DFT results

Calculations on an aluminum dopant on a zinc site (site 5 of 7) in cadmium zinc telluride CdZn7Te8 (space group P3m1, no. 156) (substitution level 1/21) with HSE06 hybrid DFT (remark: doubtful: it includes the strain energy of another functional's geometry) yield a substitutional energy of 1.59 eV.
Calculations on Cs substituting for Ba in rock-salt BaO (space group Fm-3m) (1 in 27) with r2SCAN meta-GGA yield a substitutional energy of 4.01 eV.
With DFT (PBEsol), we obtain for an indium dopant on a silicon site in yttrium rhodium silicide YRh4Si2 (space group P42/mnm, no. 136) (substitution level 1/8) a substitutional energy of 2.42 eV.
Calculations on a lanthanum dopant on an yttrium site in yttrium bismuth oxide Y3BiO6 (space group R-3, no. 148) (substitution level 1/12) with DFT (PBEsol) (remark: doubtful: the cell isn't fully relaxed) yield a substitutional energy of 0.43 eV.